DFT results

Calculations on BeCd3Se4 (P-43m) with PET-OMat-S+D3(BJ) (machine-learned potential) yield a volume per atom of 25.1 A^3/atom.
With GGA-PBEsol, we obtain for VAl (P2_1/m, No. 11) a polycrystalline shear wave velocity of 4.087 km s⁻¹ and a θ_D^el of 563.8 K.
With GGA-PBEsol, we obtain for Ca2AuZn3 (R-3m, No. 166) an E_f of -0.41 eV/atom.
Calculations on ordered Al0.25In0.75S (Pm-3m, No. 221) with PET-OMat-S (machine-learned potential) yield a B_0 of 57 GPa.
With rVV10, we obtain for MgSnGe2O6 (R3, No. 146) an E_f of -1.83 eV/atom.
Calculations on GeSi5 (P3m1) (at 1.5 GPa) with r²SCAN yield a lowest ω_opt(Γ) (< 0 if imaginary) of 89.54 cm^-1, a mean phonon thermal conductivity κ_ph at a temperature of 300 K of 75.30 W/(m·K), a lattice thermal conductivity perpendicular to the c axis at room temperature of 84.76 W/(m·K) and a directionally averaged lattice thermal conductivity at room temperature without isotope scattering of 85.37 W/(m·K).
With GGA-PBEsol, we obtain for ordered MgS0.6Se0.4 (I-4m2, No. 119) an electron band mass of 0.22 m_e.
Calculations on CaSc3N (Pm-3m, No. 221) with GGA-PBEsol yield a computed energy band gap of 0.00 eV.
Calculations on In3Ga3AlP7 (R3m, No. 160) with r2SCAN+D3(BJ)-ATM yield a volume per atom of 22.4 A^3/atom.
Calculations on Nb2VRh (P4/mmm, No. 123) ((001) in-plane biaxial strain of +1.5%) with WC yield a volume per atom of 15.7 A^3/atom.
Calculations on CsMgAgSe2 (Cmme, No. 67) with GGA-PBEsol yield a volume per atom of 29.1 A^3/atom.
With PET-OMAD-S (machine-learned potential), we obtain for ordered Sc0.25Ga0.25Al0.5N (Cmmm, No. 65) (ε_[100] = +1.5%, uniaxial) an E_strain of 2.497 meV/atom and a uniaxial stress (tension positive) of 5.503 GPa.
Calculations on Ni2Ge (P63/mmc) (-2% biaxial strain in the (0001) plane) with r²SCAN yield a volume per atom of 11.2 A^3/atom.
Calculations on LaTiCu2Ga (I-4m2, No. 119) with r2SCAN+SOC yield a D(E) averaged from about 0.2 eV below to about 0.2 eV above E_F of 0.833 states/eV per atom.
With r²SCAN, we obtain for TiSi3C4 (R3m, No. 160) an electron band mass of 0.85 m_e.
With r2SCAN+rVV10, we obtain for SrClI (Pnma) a lowest ω_opt(Γ) (< 0 if imaginary) of 63.27 cm^-1.